First-principles data

Task: estimate the DFT (r2SCAN) result for rhombohedral ordered Mg0.8Zn0.2O [R-3m] (-1.6% biaxial strain in the (0001) plane).
Answer: E(ε) − E(0) 6.629 meV per atom and half-trace of the in-plane stress tensor (compression negative) -6.991 GPa

Q: What does DFT (r2SCAN) give for tetragonal Cs2F4Nb [I4/mmm] (on the lattice of Cs2VF4)?
A: The calculated bandgap energy is 0.00 eV.